DFT (r2SCAN) predicts that an O atom (bonded to 4 In; 3.58 Å from the defect) at interstitial H (charge -1; as a hydroxyl; nearest metals In at 2.5 Å, In at 2.6 Å, Ga at 2.6 Å, In at 2.6 Å and In at 2.8 Å) in In-Ga-Zn oxide (amorphous, 3:2:1 metal atomic ratio) (remark: not checked against measurements; a learned potential made the glass; it may ionize in a larger cell; metals trap two of the electrons, and in HSE06 such forms are almost never as stable as charge +1; without the cell's charged background, about 0.2 eV higher per unit of positive charge; with the core hole its sign may differ) has an initial-state O 1s binding energy relative to the average for oxygen in the defect-free film of 0.39 eV and an O 1s binding energy shift in the initial-state approximation, relative to the same atom without the defect of 0.11 eV. PBEsol ΔSCF on r2SCAN+rVV10 geometries gives a Cl atom (bonded to Mo; accepting 2 H bonds from O; one of 4 alike) of intact adsorbed MoCl5 on a-Al₂O₃ (7.2 OH/nm²) (θ = 0.90 nm⁻²) (remark: its lab check passed, but had no case like this; one small patch, and a learned potential made the glass; the surface is metastable, as it has a lower form) an EB(Cl 2p3/2) (adsorbate-free surface E_vac = 0, calibrated to one experimental line) of 203.73 eV. r2SCAN molecular dynamics gives the recoil ejection of SiCl3 from the surface of H/Si(111) (initially one H atop each surface Si) with 5.2 × 10¹⁴ cm⁻² of added HCl (kick along the outward normal to the group SiCl3 as a whole, which has 1 Si-Si bond to the surface and whose Si lies 1.72 Å below the highest atom, 1.15 nm² cell at 0 K, one trajectory after a recoil of 6.102 eV, the departing fragment being the kicked atoms with any ligands that hung on them, less any that have broken away) a M_frag (atomic spheres) at 18.39 fs of 0.00 μ_B, a M_frag (atomic spheres) at 35.99 fs of 0.00 μ_B, a M_frag (atomic spheres) at 55.79 fs of 0.00 μ_B, a M_frag (atomic spheres) at 77.79 fs of 0.00 μ_B, a M_frag (atomic spheres) at 104.19 fs of 0.00 μ_B and a M_frag (atomic spheres) at 137.19 fs of 0.00 μ_B. r2SCAN+rVV10 gives the reaction O-H* + O-Si(SiCl3)Cl2* → (O)2Si(SiCl3)Cl* + HCl (later ligand exchange; following O-H* + Si2Cl6 → O-Si(SiCl3)Cl2* + HCl; the grafted Si is bonded to two O and one OH of the surface; SiCl3 = trichlorosilyl) on hydroxylated HfO₂(001) of the monoclinic phase, with 7.6 bridging OH groups per nm² (simulation cell of area 1.06 nm²) (remark: the saddle covers only part of the step; the saddle may be that of another motion) a ZPE correction to Ea of 0.00 eV. RPBE on rescaled rev-vdW-DF2 geometries predicts that the TiSi(210) slab with one Zn atom substituted at the Ti site 3.1 Å below its Si/Ti-terminated surface (lattice parameters b < c < a) (remark: the same calculation in rev-vdW-DF2 missed its lab check on pure metals) has a substitution energy E_sub (Zn on the Ti site, elemental solid reference states) of 2.79 eV and a segregation energy E_seg with respect to the same type of site at a depth of 5.1 Å (negative if this site is favoured) of -0.26 eV. rev-vdW-DF2//r2SCAN+rVV10 gives the etch step NF3(g) → 2 F (each on 3 Ta) + NF (on 3 Ta) (NF3 breaking its N-F bond) on bare θ-TaN(0001), Ta-terminated (cell area 0.89 nm²) (remark: not checked against measurements; its electronic state is in doubt; the surface is metastable, as it has a lower form) an activation barrier relative to the adsorbed state of -0.02 eV, a transition state energy with respect to the separated reactants of -0.41 eV and an overall activation energy, taken as the largest climb from any state to a later one of 0.00 eV. LC-ωPBE-D3(BJ)/SMD//B3LYP-D4 predicts that the aqueous cleavage of the Ga-N bond of GaCl2(H2O)-NH2 (a cluster model of GaN) by HF (3 further explicit waters, etchant at 1 mol/L, a path on which the metal first binds the new group) (remark: this method missed its lab check; the change with temperature is unreliable; the metal has fewer neighbors than in many solids, so may react far more easily than its film; the metal may hold too few waters; ωB97M-V's barriers on metals are below measured ones) has a log10 k (Eyring, per bond, k in s⁻¹, 80 °C, 1 M etchant) of 4.4. optB88-vdW on rev-vdW-DF2 geometries gives an ordered monolayer of the thiol C10H5F17S (R-SH → RS* + ½ H2, R = 1H,1H,2H,2H-perfluorodecyl) on unfunctionalized NiAl(110) (areal density 2.47 nm⁻², 2-molecule supercell) (remark: not checked against measurements; noisy by about 0.05 eV) a work function of the unfunctionalized surface of 4.88 eV. HISS gives interstitial H near the interface of amorphous Al2O3 on ZnO(11-20) (1.8 Å into the amorphous Al2O3 from interface 1, bonded to 1 O at charge +1, bonded to 1 Al at charge -1) (remark: one site in one model; one charge is only metastable; not converged with the cell's size; the same calculation in HSE06 missed its lab check) a (+1/0) charge transition level above the VBM of ZnO of 6.20 eV and a (+1/-1) charge transition level above the VBM of ZnO of 4.21 eV. RPBE//r2SCAN+rVV10 predicts that the ligand transfer F* + TiCl4 → Cl* + TiFCl3, which hands Cl to a top Sn atom (originally bonded to 5 O and 1 F) on fluorinated rutile SnO₂(110) slab with 9.3 surface F per nm² (cell area 1.29 nm²) (remark: r2SCAN+rVV10 missed its lab check on barriers; a higher saddle may lie on the way; a more strongly bound state lies off this path; sensitive to the slab's thickness) has an overall barrier including desorption (largest rise from any state to a later one) of 1.19 eV. HSE06 on r2SCAN geometries predicts that an O atom (bonded to 3 Ga at 1.83 to 1.89 Å) in Ga₂O₃ in the amorphous state (melt-quench model no. 8, without defects) (remark: such values missed their lab check; a learned potential made the glass) has a ¹⁷O C_Q of 4.79 MHz. DFT (r2SCAN) predicts that a freestanding 0.43-nm-thick (100)-oriented thin film of W₂N in I4₁/amd (at 300 K, for charge transport in the [010] direction in a slab of 2 atomic planes) (remark: not checked against measurements) has a width-normalized ballistic conductance at ΔEF = -0.2 eV of 6.37 G₀/nm, a width-normalized ballistic conductance at ΔEF = -0.1 eV of 6.26 G₀/nm, a width-normalized ballistic conductance at ΔEF = +0.1 eV of 5.70 G₀/nm and a width-normalized ballistic conductance at ΔEF = +0.2 eV of 3.98 G₀/nm. TASK gives Ca2Pt2Cd in Immm (remark: not checked against measurements) a specific Sharvin conductance, (001) plane of 0.347 ×10¹⁵ S/m², a specific Sharvin conductance, (100) plane of 0.569 ×10¹⁵ S/m², a specific Sharvin conductance, (010) plane of 0.538 ×10¹⁵ S/m², a specific Sharvin conductance, (110) plane of 0.577 ×10¹⁵ S/m², a specific Sharvin conductance, (101) plane of 0.563 ×10¹⁵ S/m² and a specific Sharvin conductance, (011) plane of 0.494 ×10¹⁵ S/m². DFT (r2SCAN) predicts that one S atom captured by the Si monovacancy in TiSi₂ in Fddd (remark: not checked against measurements; the lowest interstitial has a host atom off its site, which may take a high barrier to reach) has a log₁₀(N_vac/N_host) for a trapped S fraction of 0.5 at T = 800 °C of -22.9. PBEsol ΔSCF on r2SCAN+rVV10 geometries predicts that an N atom (bonded to 2 C and Sn; one of 2 alike) of intact adsorbed Sn(NMe2)4 on clean (101̄0)-oriented GaN surface (θ = 1.01 nm⁻²) (remark: not checked against measurements) has a N 1s XPS peak shift in binding energy, referenced to the N site bonded to 2 C and Sn in the gas-phase TDMASn precursor of -0.38 eV. optB88-vdW//rev-vdW-DF2 predicts that the reaction PtF6(g) + 3 Zn(C2H5)2(g) → Pt(s) + 3 Zn(g) + 6 C2H4(g) + 6 HF(g) (remark: this method missed its lab check, putting depositions too far uphill) has an electronic contribution to the reaction energy of -2.33 eV, a ΔG_rxn (200 °C, each gas at 1 bar) of -9.65 eV, a ΔG_rxn (300 °C, each gas at 1 bar) of -11.08 eV and a ΔG_rxn (400 °C, each gas at 1 bar) of -12.50 eV.